{"formula": "YSiTe₃", "sg": "R3̄", "xc": "r2SCAN+rVV10", "calculated band gap [eV]": 1.23}
{"formula": "wurtzite-derived MgGeN₂", "case": "temperature: 300", "xc": "DFT-HSE06", "lattice thermal conductivity along the c axis at room temperature (BTE, HSE06) [W/m·K]": 71.03, "Δκ_L/κ_L from natural to isotopically pure composition (HSE06, 300 K) [%]": 10.4}
{"formula": "half-Heusler ZrPtPb", "xc": "DFT-r2SCAN", "total magnetic moment per atom [μB per atom]": 0.00}
{"formula": "ZnTeO₄", "sg": "Cmmm", "xc": "DFT-r2SCAN", "shear modulus of elasticity [GPa]": 72, "tensile modulus [GPa]": 185}
{"formula": "MgMnF4", "sg": "Cmmm", "case": "temperature: 300", "xc": "Boltzmann equation in PET-OMat, on a structure that the potential relaxed and DFT didn't", "wave-like tunneling fraction of κ_L at room temperature from the Boltzmann transport equation with a machine learning potential [%]": 3.79, "4ph share of the total scattering rate of heat-carrying phonons at room temperature (phonon BTE with an ML potential) [%]": 9.5, "phonon mean free path at which the normalized cumulative κ_L reaches 0.5 (BTE with an MLFF, T = 300 K) [nm]": 14.7, "MLIP lattice thermal conductivity in the a direction at room temperature from the phonon BTE [W/m·K]": 7.34, "lattice thermal conductivity along the b axis at room temperature from the Boltzmann transport equation with a machine-learning potential [W/m·K]": 8.71, "lattice thermal conductivity κ_L in the c direction at room temperature from the phonon BTE with a machine learning interatomic potential [W/m·K]": 13.05}
{"formula": "scandium chromium sulfide (ScCrS₃)", "sg": "P6₃22", "xc": "DFT-HSE06", "calculated band gap [eV]": 1.95}
{"formula": "ThFeC", "sg": "P42/mmc", "xc": "DFT-r2SCAN", "enthalpy of formation [eV/atom]": -0.27}
{"formula": "W3SiC", "sg": "Cmcm", "xc": "DFT-r2SCAN", "V/N [Å³/atom]": 13.0}